r²SCAN predicts that rhombohedral MnFeCo2Al4 (space group R-3m, rhombohedral) has a rigidity modulus of 103 GPa and an elastic modulus (E) of 252 GPa.
r²SCAN+rVV10 predicts that cubic Ca3ThN3 (space group Pm-3m, cubic) has a ΔHf of -1.32 eV per atom.
r²SCAN+rVV10 gives monoclinic CsTaO3 (cesium tantalate) (space group C2/m, monoclinic) a bulk elastic modulus of 75 GPa.
r²SCAN+rVV10 gives Cu4Sc3Te6 (space group C2/m) a volume of 23.6 A^3/atom.
r²SCAN gives the (100) surface of NdTm3S6 (space group P21/m) a γ_surf of 0.87 J m-2.
r²SCAN gives tetragonal Co9Ge4B2 (space group I-42m, tetragonal) a highest magnetic moment on any atom of 0.94 μ_B, a saturation magnetic polarisation Js of 0.50 T, an abs(P(EF)) of 14 % and a lowest energy among non-FM spin configurations, referenced to FM of 20 meV per magnetic atom.
HSE predicts that tetragonal Cs2NaYH3F3 (space group P4/mmm, tetragonal) has a calculated band gap of 4.42 eV.
r²SCAN gives tetragonal Re3MnGa2Al2Si4 (space group P4mm, tetragonal) a volume of 13.2 A^3/atom.
r²SCAN predicts that the (100) surface of Ta26C27 (space group Fm-3m) (slab: large) has a F adsorption energy (r2SCAN) of -1.62 eV.
r²SCAN+rVV10 predicts that monoclinic V2S3 (vanadium(III) sulfide) (space group P21/m, monoclinic) has a ΔHf of -1.24 eV per atom.
r²SCAN predicts that the (11-21) surface of AgHF2 (space group P-6m2) has a γ_surf of 0.23 J m-2.
r²SCAN+rVV10 gives rhombohedral Cu3S8 (space group R-3, rhombohedral) a magnetic moment of 0.00 μB per atom.
r²SCAN predicts that the (100) surface of tetragonal SiS2 (silicon disulfide) (space group I-42d, tetragonal) has a γ_surf of 0.10 J m-2.
r²SCAN gives orthorhombic RbCu2VS4 (space group Ama2, orthorhombic) a ρ_calc of 3.54 g cm⁻³, an E_compound − E_competing phases of -19 meV/atom and an energy of cohesion of 4.10 eV per atom.
a learned potential, on a structure that the potential relaxed and DFT didn't predicts that LaGe3 (space group P63/mmc) has a MLIP-relaxed volume (no DFT relaxation) of 21.52 A^3/atom, an energy of formation ΔEf from a machine-learned interatomic potential at the geometry optimized with that potential rather than DFT of -0.477 eV per atom and a ML-potential decomposition energy (negative if stable, structure relaxed by the potential and not by DFT) of 78 meV/atom.
r²SCAN+rVV10 predicts that PrAg3Se3 (space group P-31m) has a volume of 24.2 A^3/atom.